DFT results

DFT (r2SCAN) predicts that Li interstitial at the Si core of the vacancy-type Frank partial in carborundum (P63mc) (4H, 1/4[0001] Burgers vector, ⟨11-20⟩ line, (0001) fault, lowest core configuration found, one defect per 12.3 Å of dislocation line) has a dNN(Li), bulk, q = +1 of 1.89 Å and a Lowdin charge of Li, bulk defect in charge state +1 of 0.79 e.